DFT results

crystal & case & method & remark & result \\
\hline
lateral Ti transport along the coincidence interface of the (111) face of Rh with the Si-terminated (111) face of 3C-SiC & domain-matched at 4:3 surface unit cells, 30° twist, SiC carrying strains of 0.7% and 0.7% & r²SCAN & this method missed its lab check; an idealized interface & energy of Ti in the substitutional position above its ground-state configuration there 0.00 eV; energy of the Ti_Rh–v_Rh pair above the most favourable Ti configuration there 1.25 eV \\
migration of Ti atoms along the symmetric Σ7 [-111] tilt grain boundary on the (321) plane in fcc Ir & - & r²SCAN & this method missed its lab check & energy of Ti in the substitutional position above its ground-state configuration there 0.00 eV; energy of the Ti_Ir–v_Ir pair above the most favourable Ti configuration there 1.19 eV \\